{"formula": "orthorhombic NaPd4As3", "sg": "Imm2", "xc": "r²SCAN", "states at the Fermi level [per eV per atom]": 0.44}